Crystal & Space group & Case & Method & Remark & Result \\
\hline
Ba2SrO3 & Immm & point defect V_O, site 4j at 0.5 0 0.15 & r²SCAN with HSE06 band edges & further charges may be stable & number of unpaired electrons in the +2 charge state 0.00; number of unpaired electrons in the +1 charge state 1 \\
ScTi2Cu4 & I4/mmm & (1 0 1) slab, outermost layer a half-occupied layer of Sc, subsurface Cu & DFT (r2SCAN) & - & surface energy 2.1 J/m² \\
h-boron nitride & P63/mmc & hole self-trapping & r²SCAN+rVV10 & The perfect crystal gains by a distortion that a defect or a carrier set off in another calculation, so it is probably unstable at 0 K, and these numbers are for the undistorted form; no self-trapped carrier was found & polaron self-trapping energy 0.00 eV \\
TiTa3N4 & Pm-3m & (2 2 1) slab, outermost layer 2 Ta (out of Ta2N2), subsurface TiTaN2 and, on the other side, outermost layer 2 N (out of Ta2N2), subsurface TiTaN2 & DFT (r2SCAN) & - & surface energy γ̄ (mean of top and bottom surfaces) 2.15 J/m²; tensile surface stress averaged over both faces and all in-plane directions 1.2 N/m \\
Mg3Te2Se & Cc & (0 1 0) slab, outermost layer Mg, subsurface MgTeSe & r²SCAN+rVV10 & - & surface energy 0.5 J/m² \\
yttrium fluoride (YF3) & P-3c1 & point defect Y_i & r²SCAN with HSE06 band edges & - & number of unpaired electrons in the +3 charge state 0.00; number of unpaired electrons in the +2 charge state 1; number of unpaired electrons in the +1 charge state 2; number of unpaired electrons in the 0 charge state 1; number of unpaired electrons in the -1 charge state 0.00 \\
Janus SnSeS & - & point defect V_S & r²SCAN+rVV10 with HSE06 band edges & further charges may be stable & number of unpaired electrons in the +2 charge state 0.00; number of unpaired electrons in the +1 charge state 1; number of unpaired electrons in the 0 charge state 0.00 \\
La2Ni4GaP3 & P-4m2 & (1 0 0) slab, outermost layer LaNi2GaP, subsurface LaNi2P2 & DFT (r2SCAN) & - & work function Φ 3.9 eV \\
iron monoaluminide (FeAl) & P4/mmm & manganese dissolved at low concentration & DFT (r2SCAN) & it replaces Fe & solution energy at the solubility limit 0.24 eV; ΔV 1.9 Å³ per solute atom; impurity moment μ_imp 2.8 μ_B \\
CuAl2-type iron digermanide & - & (1 0 1) slab, outermost layer Ge, subsurface Fe & DFT (r2SCAN) & - & surface energy 1.0 J/m² \\
Sc2(SeO3)(SeO4)(TeO3) & P21/c & - & DFT (r2SCAN) & - & formation energy -1.9 eV per atom \\
aluminum monosulfide (AlS) & C2/m & - & r²SCAN+rVV10 & - & E above hull 97 meV atom⁻¹; crystal binding energy relative to isolated atoms 4.36 eV per atom; ρ 2.14 g/cm^3 \\
La2WO6 & Pmn21 & interstitial W & hybrid DFT (HSE06) & - & (1+/0) donor level above the valence band 4.16 eV; (1+/0) donor level below the conduction band 0.18 eV \\
Sr2CaMoO6 & P21/c & point defect Co_Mo & r²SCAN with HSE06 band edges & - & number of unpaired electrons in the +1 charge state 4; number of unpaired electrons in the 0 charge state 3; number of unpaired electrons in the -1 charge state 2; number of unpaired electrons in the -2 charge state 1; number of unpaired electrons in the -3 charge state 0.00 \\
EuPd2P2 & I4/mmm & - & DFT (r2SCAN) & - & cell volume per atom 17 Å3/atom \\
YV0.125Ti0.875O3 & Pnma & configurationally random alloy & r²SCAN+U & - & average sphere-integrated spin moment magnitude per Ti atom 0.63 μ_B; average sphere-integrated spin moment magnitude per V atom 1.84 μ_B \\